{"compound": "monoclinic HfO2", "space_group": "P21/c", "system": "S on O's site next to Y on Hf's site, charge +3, on the O site with 3 Hf at 2.04 to 2.14 Å, atom: Y with 6 O at 2.11 to 2.29 Å and 1 S at 3.09 Å, part of the defect", "method": "DFT (r2SCAN)", "Bader charge of Y (ground state) [e]": 2.22}
{"compound": "3/4-ML F-covered AlN(0001) (ML = one F per top Al)", "system": "ligand transfer F* + BCl3 → Cl* + BFCl2, which hands Cl to a top Al atom (originally bonded to 3 N and 3 F), simulation cell with a 1.33 nm² cross-section parallel to the surface", "method": "r²SCAN+rVV10", "remark": "the polar slab has an unscreened field", "zero-point correction to the activation barrier (from the adsorbed state) [eV]": 0.01, "zero-point correction to the transition-state energy (relative to the separated reactants) [eV]": 0.06, "zero-point correction to the adsorption energy before reaction [eV]": 0.05, "zero-point correction to the reaction energy (from the separated reactants to the separated products) [eV]": 0.02}
{"compound": "corundum (aluminium oxide)", "system": "Be substitutional on Al, net magnetization 1 μB (q = 0), 0 μB (q = -1)", "method": "DD-r²SCAN", "remark": "such values missed their lab check", "relaxation energy (charge 0, from the geometry of charge -1) [eV]": 1.57, "Huang Rhys factor (charge 0, from the geometry of charge -1)": 22, "effective phonon energy (charge 0, along the 0/-1 configuration coordinate) [meV]": 62, "relaxation energy (charge -1, from the geometry of charge 0) [eV]": 1.69, "Huang Rhys factor (charge -1, from the geometry of charge 0)": 23, "effective phonon energy (charge -1, along the 0/-1 configuration coordinate) [meV]": 67}
{"compound": "monoclinic ZrO2", "space_group": "P21/c", "system": "Cl on O's site next to Hf on Zr's site, charge 0, spin 1/2, on the O site with 3 Zr at a mean 2.09 Å, about C1 symmetry, nucleus: Zr with 7 O at 2.06 to 2.29 Å, 3.12 Å from the atom with the most spin", "method": "hybrid DFT (HSE06)", "remark": "hardly checked against measurements for such a metal; much of the isotropic part may be the PAW potential's error; the isotropic part is numerically unsure by about 3 MHz; the orbital term is left out, and may be large; the isotropic part lacks core polarization", "isotropic ⁹¹Zr hyperfine coupling a [MHz]": 29.6}
{"compound": "H2O2 adsorbed on Mo(110) already carrying 12.5 CO adsorbates per square nanometre", "system": "1.12 nm² of surface per periodic cell", "method": "RPBE//rev-vdW-DF2", "remark": "the same calculation in rev-vdW-DF2 missed its lab check on clean surfaces", "adsorption energy (negative if bound) [eV]": 1.01}
{"compound": "reaction Rh(C2H4)2(acac)* → Rh(CH3C(O)CHC(CH2)O)(C2H4)2* + H* on Rh(111) precovered with 5.7 NH per nm²", "system": "1.57 nm² cell, acac: acetylacetonate", "method": "rev-vdW-DF2", "remark": "this method missed its lab check on clean surfaces' barriers; the barrier may be far too high, as the path may not begin at the reactant's lowest pose", "activation barrier from the adsorbed reactant [eV]": 1.17}
{"compound": "TiN(001)/a-SiO2/TiN(001) MIM structure with 1.7 added oxygen atoms per nm²", "system": "O vacancy (2.0 Å into the amorphous SiO2 from the electrode's outer plane; nearest its centre are Si at 1.3 Å, Si at 1.4 Å and Ti at 2.2 Å) in a stack", "method": "PBEsol on r²SCAN geometries", "remark": "atoms' shifts narrowly missed their lab check; one small model of the interface", "initial-state O 1s binding-energy shift caused by the defect (one atom 3.1 Å from the defect's centre) [eV]": -0.07, "initial-state Si 2p binding-energy shift caused by the defect (one atom 3.3 Å from the defect's centre) [eV]": -0.05, "initial-state O 1s binding-energy shift caused by the defect (one atom 3.4 Å from the defect's centre) [eV]": 0.03}
{"compound": "Ta4N5", "space_group": "I4/m", "system": "Sn on N's site, the lowest of the inequivalent sites", "method": "RPBE on r²SCAN geometries", "remark": "not checked against measurements", "solution energy (against bulk Sn and N2) [eV]": 6.57}
{"compound": "reduced-density amorphous InGaZnO4 (ρ = 4.75 g cm⁻³)", "system": "O atom (neighbours Ga at 1.81 Å (which has 4 O), Zn at 1.84 Å (3 O), Zn at 1.91 Å (4 O)), non-defective cell, melt-quench realization 7, spectrum broadened by 1 eV, photon energies calibrated using the experimental ZnO peak", "method": "r²SCAN with a full core hole", "remark": "such values missed their lab check; a learned potential made the glass", "onset of the O K-edge absorption (where the cross-section reaches 0.25 Mb) [eV]": 532.60, "centroid of the O K-edge absorption (over 528 to 548 eV) [eV]": 538.65, "peak energy of the O K-edge absorption (1st of 2 peaks) [eV]": 535.4, "peak energy of the O K-edge absorption (2nd of 2 peaks) [eV]": 542.9}
{"compound": "a-Si2N2O (1.7 NH2 nm⁻², 3.4 OH nm⁻², 3.4 NH nm⁻²)", "system": "etch step (*N)(*O)2Si(NH2) + HF(g) + H2O(g) → (*N)(*O)SiF(NH2) + *OH + H2O(g) (HF breaking the Si-O back bond, with H2O as the proton's relay), cleavage of the 1.63 Å bond of the Si initially coordinated by O at 1.63 and 1.64 Å and N at 1.71 and 1.72 Å, cell area 1.18 nm²", "method": "RPBE//r²SCAN+rVV10", "remark": "not checked against measurements; a better way to the gas may need less; its edge-sharing tetrahedra may be unusually reactive; one patch of a glass that a learned potential made; one site of one small amorphous model; the surface is metastable, as it has a lower form", "desorption energy of the gaseous product [eV]": 0.38}
{"compound": "an O vacancy with added 2 F near the interface of amorphous HfO2 on amorphous InGaZnO4", "system": "5.7 Å into the amorphous HfO2 from interface 1", "method": "DFT (r2SCAN)", "remark": "one site in one model; the glass itself may hold the carrier; includes a wider rearrangement of the stack; involves a charge at which the stack's own anions bond to each other; the same calculation in HSE06 missed its lab check", "transition level above valence band of amorphous InGaZnO4 (+2/0) [eV]": 0.36}
{"compound": "the reaction Al(N(CH3)2)3* + ZrCl4* → Al(N(CH3)2)3Cl* + ZrCl3* on Al-terminated D023-ZrAl3(110)", "method": "RPBE//rev-vdW-DF2", "remark": "this method puts whole depositions too far uphill", "reaction energy (each species adsorbed separately) [eV]": 0.96}
{"compound": "α-cristobalite SiO2(101) surface with 4.9 single silanol groups/nm²", "system": "reaction O-Zr(NEtMe)(OH)2* + H2O → O-Zr(OH)3* + HNEtMe (co-reactant's ligand exchange; following O-H* + Zr(NEtMe)4 → O-Zr(NEtMe)3* + HNEtMe and then O-Zr(NEtMe)3* + H2O → O-Zr(NEtMe)2(OH)* + HNEtMe and then O-Zr(NEtMe)2(OH)* + H2O → O-Zr(NEtMe)(OH)2* + HNEtMe; the grafted Zr is bonded to one O and one OH of the surface), calculated in a cell of 1.63 square nanometers", "method": "r²SCAN+rVV10", "H-N distance at the transition state (a bond that the reaction forms) [Å]": 1.48, "Zr-O distance at the transition state (a bond that the reaction forms) [Å]": 2.36, "O-H distance at the transition state (a bond that the reaction breaks) [Å]": 1.11, "Zr-N distance at the transition state (a bond that the reaction breaks) [Å]": 2.16, "lower bound on the transition state's imaginary frequency [cm-1]": 414}
{"compound": "an extra W atom in amorphous GeS2", "system": "charge 0, mean over cells", "method": "HSE06 on r²SCAN geometries", "remark": "not checked against measurements; a learned potential made the glass; a saddle is unconfirmed; the guest binds to a flaw of the glass in some cells; a lower path may be missing", "barrier to migrate 10 Å from its lowest site [eV]": 4.93}
{"compound": "amorphous mixed oxide of indium, gallium and zinc in the atomic proportions 2:1:3", "system": "O atom (neighbours Ga at 1.85 Å (which has 4 O), In at 2.19 Å (6 O), In at 2.24 Å (6 O), In at 2.39 Å (6 O)), non-defective cell, melt-quench realization 1, spectrum broadened by 1 eV, photon energies calibrated using the experimental ZnO peak", "method": "r²SCAN with half a core hole", "remark": "such values missed their lab check; a learned potential made the glass", "onset of the O K-edge absorption (where the cross-section reaches 0.25 Mb) [eV]": 532.17, "centroid of the O K-edge absorption (over 528 to 548 eV) [eV]": 538.44, "peak energy of the O K-edge absorption (1st of 3 peaks) [eV]": 534.0, "peak energy of the O K-edge absorption (2nd of 3 peaks) [eV]": 537.6, "peak energy of the O K-edge absorption (3rd of 3 peaks) [eV]": 540.4}
{"compound": "Al_Zn-doped Zn2SnO4 (P4122) at 12.5% site fraction, 3.1×10²¹ Al/cm³", "system": "dopants: neutral and periodic, site neighbors: 6 O, lattice: undoped r2SCAN, SOC: off", "method": "TASK on r²SCAN geometries", "remark": "not checked against measurements", "Fermi level above the conduction band edge (undoped host with as many electrons in jellium) [eV]": 1.843}
{"compound": "amorphous mixed oxide of indium, gallium and zinc in the atomic proportions 3:1:1", "system": "O atom (neighbours Ga at 1.91 Å (which has 4 O), Zn at 2.05 Å (4 O), In at 2.27 Å (5 O), In at 2.32 Å (5 O); 2.73 Å from the defect) at an O vacancy (charge 0; the missing O was bonded to 3 In; nearest metals In at 1.7 Å, In at 1.9 Å, In at 2.0 Å, In at 3.6 Å and Zn at 3.7 Å)", "method": "r²SCAN with a full core hole", "remark": "such values missed their lab check; a learned potential made the glass", "shift of the onset of the O K-edge absorption (relative to the same atom without the defect) [eV]": -0.48, "shift of the centroid of the O K-edge absorption (relative to the same atom without the defect) [eV]": -0.10}
{"compound": "oxygen interstitial (O_i) in amorphous In-Zn oxide with In:Zn = 5:1", "method": "DFT (r2SCAN)", "remark": "a learned potential made the glass; not checked against measurements; it may sooner change its charge at most sites; a lower hop is often missed", "standard deviation over sites of the lowest single-hop barrier (charge -2, the spare oxide ion moves on) [eV]": 0.33, "standard deviation over sites of the lowest single-hop barrier (charge 0, the O-O bond passes to another pair of O) [eV]": 0.19}
{"compound": "NiCl2(10-14)", "system": "ligand transfer Cl* + Sn(acac)2 → acac* + SnCl(acac), which hands acac to a top Ni atom (originally bonded to 5 Cl), 1.44 nm² cell", "method": "ωB97M-V//r²SCAN+rVV10", "remark": "r2SCAN+rVV10 missed its lab check on barriers; a higher saddle may lie on the way; a lower path may exist; crowded by its periodic images; no saddle was found; the barrier may be largely the molecule's release from another site", "overall barrier (largest rise from any state to a later one, desorption included) [eV]": 1.37}
{"compound": "hydroxylated anatase TiO2(001) with 4.7 terminal OH/nm²", "system": "reaction O-Ti(OEt)3* + H2O → O-Ti(OH)(OEt)2* + EtOH (co-reactant's ligand exchange; following O-H* + Ti(OEt)4 → O-Ti(OEt)3* + EtOH; the grafted Ti is bonded to one O and one OH of the surface), cell cross-section 1.28 nm² parallel to the surface", "method": "transition-state theory on ωB97M-V//r²SCAN+rVV10", "remark": "r2SCAN+rVV10 missed its lab check on barriers", "log10 of the rate of crossing the barrier in s⁻¹ (from the gas at 1 Torr, per free site, 100 °C)": -1.3, "log10 of the rate of crossing the barrier in s⁻¹ (from the gas at 1 Torr, per free site, 200 °C)": -0.7, "log10 of the rate of crossing the barrier in s⁻¹ (from the gas at 1 Torr, per free site, 300 °C)": -0.3, "log10 of the rate of crossing the barrier in s⁻¹ (from the gas at 1 Torr, per free site, 400 °C)": 0.0, "log10 of the rate constant of crossing the barrier in s⁻¹ (from the adsorbed state, 100 °C)": 4.0, "log10 of the rate constant of crossing the barrier in s⁻¹ (from the adsorbed state, 200 °C)": 5.9}
{"compound": "an extra Y atom in phosphosilicate glass with one P to eight Si", "system": "charge +1, mean over cells", "method": "DFT (r2SCAN)", "remark": "not checked against measurements; the glass is a bond-switching model; a lower path may be missing; charge or spin leaves the guest in some cells", "barrier to migrate 10 Å from its lowest site [eV]": 4.82}
{"compound": "H-covered Al0.5Ga0.5N(0001) surface", "system": "reaction H* + H* → H2(g) (recombinative desorption) at two neighbouring top atoms (Ga-H and Ga-H), one top atom in four left bare, the rest capped with H, 1.02 nm² cell", "method": "HSE06-D3(BJ)//r²SCAN+rVV10", "remark": "its k-points omit Γ, so the gap may be too wide; one random arrangement of the alloy", "computed gap of the thin slab with its surface states (before the step) [eV]": 4.51, "highest occupied level of the slab (before the step, relative to vacuum) [eV]": -8.21, "lowest unoccupied level of the slab (before the step, relative to vacuum) [eV]": -3.70, "computed gap of the thin slab with its surface states (at the transition state) [eV]": 1.88, "computed gap of the thin slab with its surface states (after the step, with any gaseous product gone) [eV]": 1.98, "highest occupied level of the slab (after the step, with any gaseous product gone, relative to vacuum) [eV]": -5.88}
{"compound": "amorphous Ga-Zn oxide (Ga:Zn = 2:1)", "system": "O atom (bonded to 2 Ga and 1 Zn; 3.50 Å from the defect) at an O vacancy (charge +2; the missing O was bonded to 2 Ga and 1 Zn; nearest metals Ga at 1.9 Å, Ga at 2.0 Å, Zn at 2.0 Å, Zn at 3.2 Å and Ga at 3.3 Å)", "method": "DFT (r2SCAN)", "remark": "such values missed their lab check; a learned potential made the glass; includes a lasting rearrangement of the glass", "quadrupole coupling C_Q of ¹⁷O [MHz]": 4.93, "field-gradient asymmetry η": 0.71}
{"compound": "C2H4 adsorbed on θ-TaN(0001), with a full layer of NH in the places of the next N", "system": "coverage 1.12 per nm², intact", "method": "rev-vdW-DF2", "remark": "not checked against measurements; an idealized termination", "adsorption energy (negative if bound) [eV]": -0.19}
{"compound": "A-type lanthanum(III) oxide", "system": "Ge–F complex (Ge_La–F_O), charge +1, spin 1/2, on the O site with 6 La at a mean 2.73 Å, about Cs symmetry, nucleus: La with 7 O at 2.34 to 2.69 Å, 3.47 Å from the atom with the most spin, mean of 2 alike", "method": "r²SCAN on HSE06 geometries", "remark": "this charge is never the stable one", "net spin on the atom (in its Voronoi cell) [electrons]": 0.006}
{"compound": "amorphous mixed oxide of indium, gallium and zinc in the atomic proportions 2:1:2", "system": "O atom (bonded to 1 In, 1 Ga and 2 Zn at 1.88 to 2.27 Å), quenched, defect-free, sample ID 5", "method": "LAK on r²SCAN geometries", "remark": "such values missed their lab check; a learned potential made the glass; the sign means little, as η is near 1", "quadrupole coupling C_Q of ¹⁷O [MHz]": -2.53}
{"compound": "zinc-blende cadmium(II) telluride", "space_group": "F-43m", "system": "vacancy–Na complex (V_Cd–Na_Cd), charge state -1", "method": "DFT (r2SCAN)", "remark": "such values missed their lab check, which had only other elements", "initial-state Te 3d binding-energy shift from the perfect crystal (one atom 2.5 Å from the defect's centre) [eV]": 0.32, "initial-state Te 3d binding-energy shift from the perfect crystal (mean over 4 atoms 3.4 Å from the defect's centre) [eV]": -0.72, "initial-state Cd 3d binding-energy shift from the perfect crystal (mean over 2 atoms 3.9 Å from the defect's centre) [eV]": -0.44, "initial-state Te 3d binding-energy shift from the perfect crystal (one atom 4.2 Å from the defect's centre) [eV]": 0.41, "initial-state Te 3d binding-energy shift from the perfect crystal (one atom 4.5 Å from the defect's centre) [eV]": -0.37, "initial-state Te 3d binding-energy shift from the perfect crystal (one atom 4.7 Å from the defect's centre) [eV]": -0.70}
{"compound": "wurtzite gallium(III) nitride", "system": "vacancy–Zn complex (V_N–Zn_Ga), net magnetization 0 μB (q = +2), 1 μB (q = +1)", "method": "DD-r²SCAN", "remark": "one charge is never the lowest (negative U); from an extrapolated curve; such barriers missed their lab check, and real ones can be far lower", "classical capture barrier from the configuration-coordinate curves (electron capture at charge +2) [eV]": 0.61}
{"compound": "substitutionally doped 2H-MoSe2 (P63/mmc, I on Se, site fraction 6.25%, N_I = 2.0×10²¹ cm⁻³)", "system": "bulk, supercell model with neutral dopants, fixed undoped r2SCAN+rVV10 lattice, Wyckoff site symmetry 3m", "method": "r²SCAN+rVV10", "remark": "not checked against measurements", "mean nearest-neighbor distance of I [Å]": 2.780, "displacement of I from the lattice site [Å]": 0.25, "mean nearest-neighbor distance of the replaced atom in the undoped host [Å]": 2.530}
{"compound": "precursor complex in the gas-phase ligand metathesis of TaF5 with Ga(CH3)3 giving Ta(CH3)F4 and Ga(CH3)2F", "system": "in the singlet electronic state", "method": "ωB97X-D3(BJ)", "Ta-F distance (bond that the reaction breaks) [Å]": 1.89, "Ta-F Mayer bond order (bond that the reaction breaks)": 1.01, "Ga-C distance (bond that the reaction breaks) [Å]": 2.01, "Ga-C Mayer bond order (bond that the reaction breaks)": 0.86, "Ta-C distance (bond that the reaction forms) [Å]": 2.63, "Ta-C Mayer bond order (bond that the reaction forms)": 0.34}
{"compound": "RuCp2 adsorbed on bare WC(0001), ending in W", "system": "coverage 1.14 per nm², intact", "method": "rev-vdW-DF2", "remark": "the same calculation in r2SCAN+rVV10 missed its lab check; partly dissociated, with a bond stretched by over 18%", "adsorption energy (negative if bound) [eV]": -3.28}
{"compound": "In-Zn-O in the amorphous phase (In:Zn at. ratio 2:1)", "system": "In atom (bonded to 5 O at 2.04 to 2.17 Å) (the lower in coupling of 2 such), quenched, defect-free, sample ID 6", "method": "LAK on r²SCAN geometries", "remark": "such values missed their lab check, which had only other elements; a learned potential made the glass", "quadrupole coupling C_Q of ¹¹⁵In [MHz]": -191}